We ran r²SCAN+rVV10 on ZnInGaTe2Se2 in C2 and found that its % change in a per 1% change in cell volume is 0.29, its percent change in lattice parameter b per 1% change in volume is 0.32 and its relative change in cell parameter c (%) for a relative volume change of 1% is 0.35.